Simulation summary

unpassivated (0001) face of hexagonal La2O3, ordered monolayer of the sulfonic acid C8H18O3S (R-SO3H → RSO3* + H*, R = octyl, H* on a surface anion), 2.99 molecules per square nanometre, with 2 in the computational cell / r2SCAN+rVV10 on rev-vdW-DF2 geometries (remark: this kind of calculation missed its lab check; such changes were mostly too negative; includes a rearrangement of the surface) / change in work function on coating (the step in the vacuum level, with no band bending) -0.31 eV
clean Ag(111), ordered monolayer of the phosphonic acid C6H7O3P (R-PO(OH)2 → RPO3H* + ½ H2, R = phenyl), 3.97 molecules per square nanometre, with 2 in the computational cell / r2SCAN+rVV10 on rev-vdW-DF2 geometries (remark: this kind of calculation missed its lab check; such changes were mostly too negative) / change in work function on coating -0.62 eV